the (11-20) rhombohedral Co4NiAl3 surface (R3m) (3.9 Å thin film) was studied in r2SCAN (remark: doubtful), where its specific surface energy equals 1.80 J/m^2. the (11-20) rhombohedral BaZn2Al surface (R-3m) (8.8 Å thin film) was studied in SevenNet-l3i5 (machine-learned potential), where its specific surface energy equals 0.51 J/m^2. The (010) surface of NaCNS (Pnma) (10.0 Å film) was studied in r2SCAN+D3(BJ), where its specific surface energy equals 0.28 J/m^2. the (101) tetragonal YHf4Ru5 surface (P4/mmm) (12.7 Å thin film) was studied in PET-MAD-S 1.6 (machine-learned potential), where its specific surface energy equals 2.82 J/m^2. the (111) cubic WMo surface (Fd-3m) (3.6 Å thin film) was studied in TM (remark: doubtful: it includes the strain energy of another functional's geometry), where its specific surface energy equals 4.06 J/m^2. Within HSE06, the (110) tetragonal Mn2CoZn surface (P4mm) (8.0 Å thin film) (remark: doubtful: it includes the strain energy of another functional's geometry) is found to have a specific surface energy of 0.84 J/m^2. Within r2SCAN, the (010) orthorhombic Na4TlI5 surface (Immm) (13.2 Å thin film) is found to have a specific surface energy of 0.10 J/m^2. Within PET-OMat-S (machine-learned potential), the (001) orthorhombic Y2GaTe surface (Cmcm) (10.3 Å thin film) is found to have a specific surface energy of 0.94 J/m^2. the (11-20) rhombohedral Fe2CoNi surface (R3m) (6.2 Å thin film) was studied in LDA (remark: doubtful: it includes the strain energy of another functional's geometry), where its specific surface energy equals 3.30 J/m^2. the (10-10) rhombohedral Ti2Ni3Cu3 surface (R32) (9.8 Å thin film) was studied in r2SCAN, where its specific surface energy equals 2.25 J/m^2. the (001) monoclinic Fe2Ir surface (C2/m) (5.8 Å thin film) was studied in r2SCAN, where its specific surface energy equals 2.61 J/m^2. The (11-20) surface of rhombohedral BaBiO3 (R-3) (9.3 Å film) was studied in PBEsol, where its specific surface energy equals 0.61 J/m^2.